First-principles data

At the RPBE on rescaled r²SCAN geometries level, a single O atom inserted into amorphous W2C (in one cell, at the most stable site, with nearby atoms W 2.02, W 2.05, W 2.09, W 2.16 Å away, without zero-point energy) (remark: not checked against measurements; a most stable site has a host atom moved to another place, and a lower one may have been missed; a learned potential made the glass) shows a solution energy at the most stable site (per atom, from triplet O2 gas) of -2.33 eV.

According to DFT (r2SCAN), a single Ar atom inserted into amorphous TiSi (in one cell, at the most stable site, with nearby atoms Ti 2.58, Ti 2.60, Si 2.81, Si 2.83, Ti 3.15, Ti 3.25 Å away, without zero-point energy) (remark: not checked against measurements; a site's energy may be too low, if the glass itself settled; a most stable site has a host atom moved to another place, and a lower one may have been missed; a learned potential made the glass) has a solution energy at the most stable site (per atom, from Ar gas) of 3.92 eV.

At the RPBE on rescaled r²SCAN geometries level, an extra H atom in amorphous W2C (in one cell, at the most stable site, with nearby atoms W 2.04, W 2.05, W 2.12, W 2.12, W 2.18 Å away, without zero-point energy) (remark: not checked against measurements; a learned potential made the glass) shows a solution energy at the most stable site (per atom, from H2 gas) of 0.16 eV.

At the PBEsol on rescaled r²SCAN geometries level, a single Cl atom inserted into amorphous Ru70Ta30 (in one cell, at the most stable site, with nearby atoms Ru 2.32, Ru 2.35, Ru 2.46, Ta 2.50, Ta 2.59, Ta 2.62 Å away, without zero-point energy) (remark: not checked against measurements; a learned potential made the glass) shows a solution energy at the most stable site (per atom, from Cl2 gas) of 0.48 eV.